Calculated properties

At the PBEsol ΔSCF on r2SCAN+rVV10 geometries level, a surface Co atom (bonded to 9 Co, and to C of the adsorbate; 0.1 Å above the adsorbate-free surface's top heavy atom; one of 2 alike) beside the adsorbed product of the step OMe* → O* + CH3* (earlier: OMe is adsorbed alone) on bare Co(0001) surface (coverage 1.19 × 10¹⁴ cm⁻²) (remark: the product may have lower forms; about the mean of a spin-split line) shows a Co 2p3/2 binding energy shift relative to the substrate peak of -0.10 eV.